First-principles data

According to r2SCAN+rVV10//rev-vdW-DF2, the reaction acac* + CH3OH* → Hacac* + CH3O* on Mo(321) (Hacac: acetylacetone (enol), acac: acetylacetonate) (remark: not checked against measurements) has a ΔrE for separately adsorbed species of -0.50 eV.

At the rev-vdW-DF2 level, O atom transfer from adsorbed MoO₂Br to the Si-terminated (112) surface of tetragonal MoSi₂, leaving MoOBr* (remark: this method puts whole depositions too far uphill; the surface itself rearranges) shows a ΔrE for separately adsorbed species of -0.10 eV.

According to rev-vdW-DF2, splitting of chemisorbed SiHCl into adsorbed SiCl and a hydrogen adatom on Si-terminated TaSi₂(101̄2) (remark: not checked against measurements) has a ΔrE for separately adsorbed species of -0.28 eV.

At the RPBE//rev-vdW-DF2 level, CH₃NH(ads) → CH₂NH(ads) + H(ads) on the Ir(111) surface (remark: not checked against measurements) shows a ΔrE for separately adsorbed species of -0.14 eV.

According to ωB97M-V//r2SCAN+rVV10, the reaction Ru(tmm)(CO)3 → Ru(tmm)(CO)2* + CO (Ru(tmm)(CO)3 = tricarbonyl(trimethylenemethane)ruthenium) at a full inhibitor layer of butyl(dimethylamino)dimethylsilane (bound by SiMe2(nBu)(NMe2) + H* → SiC6H15* + C2H7N; 0.7 per nm²) on methylated a-SiO₂ (SiOCH model) with 2.8 Si-CH₃ and 1.4 OH per nm² (1.45 nm² supercell) (remark: not checked against measurements; one patch of a glass that a learned potential made; the slab may have a lower form) has a reaction energy from the separated reactants to the adsorbed products of 0.98 eV and a ΔE_rxn (separated reactants → separated products) of 1.22 eV.

At the optB88-vdW//rev-vdW-DF2 level, the reaction Rh(EtCp)(chd)* → Rh(EtCp)* + chd* on Rh(211) (chd: 1,3-cyclohexadiene) (remark: this method puts whole depositions too far uphill) shows a ΔrE for separately adsorbed species of -1.83 eV.

According to RPBE//rev-vdW-DF2, the loss of one I atom from adsorbed IrI₃ to the Al/Ir-terminated IrAl(110) surface, leaving IrI₂* and I* (remark: this method puts whole depositions too far uphill) has a ΔrE for separately adsorbed species of -0.54 eV.

At the r2SCAN+rVV10//rev-vdW-DF2 level, the surface reaction cyclo[C(CHCH₃)CHCHCHCH](ads) → cyclo[C(CHCH₂)CHCHCHCH](ads) + H(ads) on IrSi(011) (Si termination, b < a < c setting) (remark: not checked against measurements) shows a ΔrE for separately adsorbed species of 0.20 eV.